[PBE0@PBE] rhombohedral ordered ZnGa1.5Al0.5O4 (space group #166), +1.5% (0001) biaxial strain, out-of-plane dimension fixed: calculated smallest direct gap = 5.167 eV